Cu2 Mo1 Ni1 (P4/mmm) was studied in SOGGA, where its D(E) averaged from about 0.2 eV below to about 0.2 eV above E_F equals 1.595 states/eV per atom and its mean carrier speed at the Fermi energy equals 2.331 10⁵ m/s.
Within GGA-PBEsol, Cu2 Pd1 Y3 (P4/mmm) is found to have an atomic volume of 20.4 Å³/atom.
Within GGA-PBEsol, O3 Ra4 S1 (C2/m) is found to have an electron effective mass m* of 0.27 m0.
Within r2SCAN-L, Al2 Cs1 Rb1 S4 (C2) is found to have an atomic volume of 29.3 Å³/atom.
Within r²SCAN, Mg1 Ti2 (Cmcm) is found to have a D(E) averaged from about 0.2 eV below to about 0.2 eV above E_F of 1.034 states/eV per atom.
Within DD-r2SCANH, Sc2O3 (Pbcn) is found to have a theoretical E_g of 6.23 eV. Experiment gives Sc2O3 (cubic, Ia-3) a band gap of 6.0 eV.
NaRa2O6Cl (Fm-3m) was studied in HSE, where its theoretical E_g equals 2.86 eV.
Within r2SCAN+rVV10, Ge3 Pd5 Pt1 (Amm2) (remark: doubtful: it includes the strain energy of another functional's geometry) is found to have an energy of mixing ΔE_mix (reference states: Pt2Ge and Pd2Ge, both in space group P-62m) of -21.40 meV/atom.